Simulation summary

When intermetallic Ca2Pt2Cd in Immm, #71 is calculated with RPBE + Boltzmann transport (remark: the same calculation in r2SCAN missed its lab check), the phonon-limited resistivity at 673 K (along a) is 21.1 μΩ cm, the phonon-limited resistivity at 673 K (along b) is 22.3 μΩ cm, the phonon-limited resistivity at 673 K (along c) is 31.6 μΩ cm and the phonon-limited resistivity at 673 K (averaged over directions) is 24.2 μΩ cm. We ran r2SCAN+SOC + Boltzmann transport on intermetallic Lu2Ni2In in Cmmm, #65 (a < b setting) (remark: the same calculation in r2SCAN missed its lab check) and found that its phonon-limited resistivity at 673 K (along a) is 25.8 μΩ cm, its phonon-limited resistivity at 673 K (along b) is 84.8 μΩ cm, its phonon-limited resistivity at 673 K (along c) is 31.0 μΩ cm and its phonon-limited resistivity at 673 K (averaged over directions) is 36.2 μΩ cm.